Crystal & Space group & Case & Method & Result \\
\hline
SnPtS4 & P2/m & - & LDA (VWN) & hole conductivity effective mass (directional harmonic mean) 0.452 m_e \\
WAlN2 & P3m1 & - & GGA-PBE & D(E) averaged from about 0.4 eV below to about 0.4 eV above E$_F$ 0.557 states/eV per atom \\
rhombohedral In$_2$O$_3$ & - & (0001) surface, 9.8 Å film & GGA-PBE & mean nearest-neighbour (NN) spacing 2.105 angstrom; height difference between the highest and lowest nuclei in the film 7.581 angstrom; minimum nearest-neighbour distance 2.012 angstrom \\
SnAlY$_2$Si$_2$ & C2/m, no. 12 & (010) surface, 6.2 Å film & revPBE & surface energy per unit area 0.86 J m-2 \\